{"compound": "TiSi2", "space_group": "Fddd", "system": "Sb diffusing interstitially, cell setting with a < b < c", "method": "PBEsol on r2SCAN geometries", "remark": "not checked against measurements", "migration energy for three-dimensional diffusion [eV]": 2.17, "transition-state solution energy of Sb, highest saddle, vs. elemental bulk Sb [eV]": 5.43}
{"compound": "CH2CH(O)CCH* dissociation to CHCCH(CH)O* + H* at the (100) surface of rhodium", "method": "harmonic transition-state theory on optB88-vdW//rev-vdW-DF2", "remark": "the same calculation in rev-vdW-DF2 missed its lab check on barriers", "decadic logarithm of the forward rate coefficient in s⁻¹ at 200 °C": 8.3, "decadic logarithm of the forward rate coefficient in s⁻¹ at 300 °C": 9.2, "decadic logarithm of the forward rate coefficient in s⁻¹ at 400 °C": 9.8, "log10 of the backward rate constant in site⁻¹ s⁻¹ at 300 °C and unit coverages": 8.4}
{"compound": "reaction HCOOH* → CHOH* + O* on Ru(10-15) precovered with 2.2 TMM per nm²", "system": "1.35 nm² cell, tmm: trimethylenemethane", "method": "RPBE//rev-vdW-DF2", "remark": "the layer rearranges into a lower form than its reference; an adsorbed state may be short-lived; the layer has a lower arrangement that the search missed; counts from the reactant's rearranged layer; the search may have missed a lower arrangement of the layer", "ETS − EIS, with the adsorbed reactant as initial state [eV]": 0.72}
{"compound": "alpha-Al2O3", "space_group": "R-3c", "system": "H_i–Ga_Al pair, total magnetic moment 0 μB for q = +1 and 1 μB for q = 0, metastable configuration at q = +1", "method": "DD-r2SCAN", "remark": "one charge is never the lowest (negative U)", "transition level ε(1+/0) measured from the VBM [eV]": 7.02, "transition level ε(1+/0) measured down from the CBM [eV]": 3.12}
{"compound": "β-Ga2O3", "system": "K_Ga defect, charge +2, spin 2, on the Ga site with 4 O at a mean 1.84 Å, about C1 symmetry, nucleus: O with 2 Ga at 1.85 to 1.87 Å and 1 K at 2.29 Å, 3.77 Å from the atom with the most spin", "method": "r2SCAN on HSE06 geometries", "remark": "a lower, rearranged state exists; the ground state is unsure; in a test radical the isotropic part was over 25% off the all-electron value", "isotropic ¹⁷O hyperfine constant A_iso [MHz]": -24.9, "¹⁷O dipolar hyperfine coupling T (A∥ = a_iso + 2T) [MHz]": -24.1}
{"compound": "the aqueous cleavage of the Al-As bond of AlCl2(H2O)-AsH2 (a cluster model of AlAs) by HBr", "system": "3 further explicit waters, etchant at 1 mol/L, its parts already together, an alternative to the lowest path found, a path on which the metal first binds the new group", "method": "ωB97M-V/C-PCM//B3LYP-D4", "remark": "this method missed its lab check; the metal has fewer neighbors than in many solids, so may react far more easily than its film; the metal may hold too few waters; ωB97M-V's barriers on metals are below measured ones", "Gibbs free energy of activation ΔG‡ at 25 °C for the greatest climb from the reactants or any previously reached minimum [kJ/mol]": 46.0}
{"compound": "a-InGaZnO4", "system": "O atom (bonded to 1 In, 1 Ga and 1 Zn; 2.68 Å from the defect) at an O vacancy with one H 2.4 Å away (charge -1; as H on metal; the missing O was bonded to 3 In and 1 Ga; the metals nearest to the vacant site are Ga at 1.4 Å, In at 1.9 Å, In at 2.1 Å, In at 2.5 Å and Ga at 3.4 Å)", "method": "LAK on r2SCAN geometries", "remark": "such values missed their lab check; a learned potential made the glass; it may ionize in a larger cell; metals trap two of the electrons, and in HSE06 such forms are almost never as stable as charge +1; the sign means little, as η is near 1", "C_Q(¹⁷O) [MHz]": 4.93}
{"compound": "otherwise H-covered Ge(001) with a (2×1) reconstruction", "system": "reaction Br* + H* → HBr(g) (recombinative desorption) at facing atoms of two dimer rows (Ge-Br and Sn-H), 2.56 nm² surface cell", "method": "HSE06-D3(BJ)//r2SCAN+rVV10", "remark": "r2SCAN+rVV10 missed its lab check on barriers; a spin crossing wasn't calculated; a state with two lone dangling bonds may have a lower, spin-polarized form; no saddle was found", "activation energy barrier (Ea) [eV]": 2.34}
{"compound": "the gas-phase abstraction Ru(Me-amd)2(CO)2 + CH3 → Ru(CH3NC(CH2)NCH3)(Me-amd)(CO)2 + CH4", "system": "Me-amd: N,N'-dimethylacetamidinate", "method": "ωB97X-D3(BJ)", "change in entropy from reactants to products at 298 K and 1 bar [J/(mol K)]": -10.0, "vibrational zero-point term in ΔrH [kJ/mol]": 4.3}
{"compound": "the reaction SiI3N(CH3)2* → SiI2N(CH3)2* + I* on Sc/Si-terminated ScSi(010) (axes c < a < b)", "method": "optB88-vdW//rev-vdW-DF2", "remark": "the same calculation in rev-vdW-DF2 missed its lab check; it probably has a faster way to split; no saddle, as the path falls straight to the products; a reactant or product has no intact minimum", "highest energy on the proposed pathway, relative to the vapour-phase reactant [eV]": -1.50}
{"compound": "a-SiO2 with 1.4 free OH/nm²", "system": "ligand transfer O* + SOBr2 → O-SOBr* + Br*, which hands Br to a top Si atom (originally bonded to 4 O), 1.45 nm² surface cell", "method": "r2SCAN+rVV10", "remark": "one patch of a glass that a learned potential made; the site is in a strained three-membered ring; the surface is metastable, as it has a lower form", "d(Br–Si) of the new bond in the product [angstrom]": 2.24, "d(S–O) of the new bond in the product [angstrom]": 1.63}
{"compound": "Si(100)-(2×1), with one F on each dimer atom", "system": "etch step (*Si)2(*SiF)SiF + CF3(g) → (*Si)(*SiF)SiF(CF3) + *Si• (CF3• breaking the Si-Si back bond), 1.18 nm² cell", "method": "RPBE//r2SCAN+rVV10", "remark": "r2SCAN+rVV10 missed its lab check on barriers; a lower path may exist; for an etchant aimed at that atom, though a free one may go elsewhere; semilocal DFT tends to lower or remove radicals' barriers", "activation barrier relative to the adsorbed reactants [eV]": 0.71, "relative TS energy (separated reactants = 0) [eV]": 0.96, "reverse barrier height [eV]": 0.90, "overall Ea (max. rise from any state to a later state) [eV]": 0.96}
{"compound": "CH3C(CH)NH2 adsorbed on the Pt (111) facet", "method": "r2SCAN+rVV10//rev-vdW-DF2", "remark": "the same calculation in rev-vdW-DF2 missed its lab check", "formation energy relative to CH4(g), NH3(g) and H2(g) [eV]": 1.86}
{"compound": "O-for-N substitution at the (11-20) 180° domain wall of wurtzite-structure GaN", "system": "armchair inversion domain boundary, charge state +1, one defect per 114 Å² of wall area", "method": "HSE06 on r2SCAN+rVV10 geometries", "remark": "not checked against measurements; uncorrected for its images' field, which can attract the wall", "defect binding energy at the domain wall, where positive values favour binding [eV]": 0.167, "absolute value of the defect energy difference between the two domains [eV]": 0.000}
{"compound": "the reaction Ir(EtCp)(chd)* + O* → Ir(cyclo[CH2CHCHCHCHCH])(EtCp)* + OH* on Ir(211) precovered with 7.7 O per nm²", "system": "1.82 nm² cell, chd: 1,3-cyclohexadiene", "method": "RPBE//rev-vdW-DF2", "remark": "the clean surface's cell may differ in width; it binds differently on the clean surface", "transition-state destabilisation relative to the clean surface, both energies referenced to the gas (positive = less stable) [eV]": 4.14}
{"compound": "gas-phase protolysis TaH2(NH2)Cp2 + NH3 → TaH(NH2)2Cp2 + H2", "method": "transition-state theory with Eckart tunneling on ωB97M-V//ωB97X-D3(BJ)", "remark": "this method missed its lab check on rates", "log10 per-collision reaction probability (HPL, 100 °C)": -21.6, "log10 per-collision reaction probability (HPL, 200 °C)": -17.9, "log10 per-collision reaction probability (HPL, 300 °C)": -15.5, "log10 per-collision reaction probability (HPL, 400 °C)": -13.7}
{"compound": "amorphous oxide of Ga and Zn in the atomic ratio 1:5", "system": "O atom (bonded to 4 Zn; 3.72 Å from the defect) at an O vacancy (charge +2; the missing O was bonded to 1 Ga and 3 Zn; nearest metals Zn at 1.8 Å, Zn at 2.1 Å, Zn at 2.3 Å, Ga at 2.5 Å and Zn at 3.2 Å)", "method": "LAK on r2SCAN geometries", "remark": "such values missed their lab check; a learned potential made the glass", "C_Q(¹⁷O) [MHz]": 2.12}
{"compound": "Nb2N", "space_group": "P-31m", "system": "interstitial V", "method": "RPBE on r2SCAN geometries", "remark": "not checked against measurements; it pushes an atom of N off its site", "solution energy of V relative to bulk V [eV]": 5.64}
{"compound": "vapor-phase oxidative addition reaction between Rh(acac)(CO) and HF yielding RhH(acac)F(CO)", "system": "acac: acetylacetonate", "method": "r2SCAN-D4//ωB97X-D3(BJ)", "remark": "the same calculation in ωB97M-V missed its lab check on transition metals' reaction enthalpies; a species has a lower, rearranged form", "ΔH of reaction at 298 K [kJ/mol]": -77.8}
{"compound": "rutile TiO2", "space_group": "P42/mnm", "system": "Mo on Ti's site, charge +1, spin 1/2, about Cs symmetry, nucleus: Ti with 6 O at 1.91 to 2.02 Å, 2.99 Å from the atom with the most spin, mean of 2 alike", "method": "DFT-HSE06", "remark": "its structure isn't quite that of the measured centre", "Voronoi atomic spin population ρ [electrons]": 0.010, "net s-electron spin within the atom's projector augmented-wave sphere [electrons]": 0.003, "spin-up minus spin-down p occupation in the atom's PAW sphere [electrons]": 0.001, "d-projected spin magnetization within the atom's PAW sphere [electrons]": 0.007}
{"compound": "aqueous TaO(OH)2-OTaO(OH)2 + H2PO4⁻ reaction (Ta–O cleavage, Ta2O5 cluster model)", "system": "3 additional explicit water molecules, 1 M etchant, alternative to the lowest pathway found, incoming group binds to the metal first", "method": "LC-ωPBE-D3(BJ)/SMD//B3LYP-D4", "remark": "this method missed its lab check; rough, as a constrained structure stands in for a saddle; the metal has fewer neighbors than in many solids, so may react far more easily than its film; the metal may hold too few waters; ωB97M-V's barriers on metals are below measured ones; forms with a further bridge, which can be much lower, were left out", "Gibbs free energy of activation ΔG‡ at 25 °C for the greatest climb from the reactants or any previously reached minimum [kJ/mol]": 57.0}
{"compound": "monoclinic HfO2", "space_group": "P21/c", "system": "vacancy of O next to interstitial H, on the O site with 4 Hf neighbours at a mean 2.20 Å, net spin 1 μB at charge 0 and 0 μB at charge -1, in a metastable form at charge 0", "method": "DFT-r2SCAN", "remark": "one charge is never the lowest (negative U); this method missed its lab check", "transition level ε(0/1-) measured from the VBM [eV]": 4.09, "transition level ε(0/1-) measured down from the CBM [eV]": 0.50}
{"compound": "amorphous oxide of Ga and Zn in the atomic ratio 2:1", "system": "O atom (bonded to 2 Ga and 1 Zn; 2.99 Å from the defect) at an O vacancy holding one H (charge -1; as H on metal; the missing O was bonded to 3 Ga; nearest metals Ga at 1.6 Å, Ga at 1.7 Å, Ga at 2.2 Å, Zn at 3.3 Å and Ga at 3.5 Å)", "method": "DFT-r2SCAN", "remark": "such values missed their lab check; a learned potential made the glass; metals trap two of the electrons", "C_Q(¹⁷O) [MHz]": 4.57, "quadrupolar asymmetry": 0.61}
{"compound": "amorphous Y2Si2O7", "system": "reaction Si-O + HF → Si-F + H-O of one molecule with one Si-O bond, at one 1.57 Å bond picked for a low transition state, with the attacked Si bonded to 4 O, and the leaving O to 1 Si and 2 Y at angles of 125° and 140° to the bond", "method": "rev-vdW-DF2 on r2SCAN+rVV10 geometries", "remark": "barely checked against measurements; a learned potential made the glass; other bonds change too; probably about 0.2 eV too low, to judge by coupled cluster on molecules; the search is unsure in glasses with a metal; the highest of 2 saddles; the attacked bond doesn't fully break", "transition-state energy relative to the gas-phase molecule and pristine glass [eV]": 0.17}
{"compound": "the reaction MoHCp(CO)3* → MoH(cyclo[CCHCHCHCH])(CO)3* + H* on Mo(110) precovered with 11.4 H per nm²", "system": "1.75 nm² cell", "method": "harmonic transition-state theory on rev-vdW-DF2", "remark": "this method missed its lab check on clean surfaces' barriers; the barrier may be far too high, as the path may not begin at the reactant's lowest pose; may be too fast, as any rise to the separated fragments isn't counted", "log10 of the probability of reaction per impinging gas molecule at 300 °C, provided the layer does not block it": 0.0}
{"compound": "unsupported (001) nanosheet comprising 6 cationic layers of m-ZrO2 (P21/c)", "system": "2×1, no adsorbates, 1 Zn_Zr + 1 V_O / 54 Å², dopants in the outermost cation layer", "method": "LDA on r2SCAN+rVV10 geometries", "remark": "not checked against measurements", "Zn solution energy with wurtzite ZnO as source and monoclinic ZrO2 as sink [eV per Zn]": -0.181, "dopant-induced shift in the vacuum-level step ΔE_vac (dopant side minus far side) [eV]": -0.53}
{"compound": "the reaction Cu(P(CH3)3)(Cp)* + O* → Cu(cyclo[CCHCHCHCH])(P(CH3)3)* + OH* on Cu(111)", "method": "harmonic transition-state theory on optB88-vdW//rev-vdW-DF2", "remark": "the same calculation in rev-vdW-DF2 missed its lab check on barriers", "log10 of the forward rate constant in site⁻¹ s⁻¹ at 200 °C and unit coverages": 5.1, "log10 of the forward rate constant in site⁻¹ s⁻¹ at 300 °C and unit coverages": 6.4, "log10 of the forward rate constant in site⁻¹ s⁻¹ at 400 °C and unit coverages": 7.4}
{"compound": "pristine GaSb(110)", "system": "etch step *GaBr + HBr(g) → *GaBr-Br + H (on 1 Sb), where Br is shared with Ga (HBr splitting its H-Br bond; once the site has reacted with 1 HBr), 1.58 nm² surface cell", "method": "HSE06-D3(BJ)//r2SCAN+rVV10", "remark": "not checked against measurements; a barrierless path may exist; a higher saddle may lie on the way; the molecule first splits at other atoms; the saddle covers only a later part of the step; the saddle covers only part of the step", "reverse barrier height [eV]": 0.07}
{"compound": "the intermediate in the aqueous oxidation of the Ge-Si bond of GeH3-SiH3 (a cluster model of SiGe) by H2O2 with HF", "system": "3 further explicit waters, etchant at 1 mol/L, its parts already together, multistep oxidation; at this point: with the bond whole", "method": "ωB97M-V/SMD//B3LYP-D4", "Ge–Si(leaving group) Wiberg bond index": 0.91, "IAO partial charge of the central Ge [e]": 0.16, "IAO charge on the leaving Si [e]": 0.57}
{"compound": "hexagonal wurtzite Al0.86B0.14N(0001) slab between the Ta-terminated (111) surfaces of two TaN electrodes shorted together", "system": "t = 8 cation layers, cation-ordered alloy (minority species in zigzag chains), TaN (B1) strained to lattice-match the film, monodomain state", "method": "TASK on r2SCAN+rVV10 geometries", "remark": "the same calculation in HSE06 missed its lab check; an interface reacted", "n-type SBH (polarization away from the interface) [eV]": 2.85, "electron barrier Φe at the interface with positive bound polarization charge [eV]": 2.94, "hole Schottky barrier height with polarization pointing away from the interface [eV]": 3.28, "p-type Schottky barrier with polarisation pointing towards the interface [eV]": 3.19}
{"compound": "MgZn3Se4", "space_group": "P-43m", "system": "W_Zn defect, atomically ordered alloy", "method": "DD-RSH-CAM", "upper limit of the stable charge-state range [e]": 2, "minimum stable charge q_min [e]": -1}
{"compound": "Hf0.5Zr0.5O2 in the tetragonal P42/nmc structure with Sc replacing 3.12% of the cations and H replacing 1.56% of the anions", "system": "relaxed lattice parameters and positions (zero stress), one Zr16Hf15ScO63H SQS, no configurational averaging", "method": "DFT-r2SCAN", "remark": "not checked against measurements", "smallest of the three pseudocubic lattice parameters [angstrom]": 5.073, "intermediate pseudocubic lattice parameter [angstrom]": 5.074, "largest of the three pseudocubic cell lengths [angstrom]": 5.208}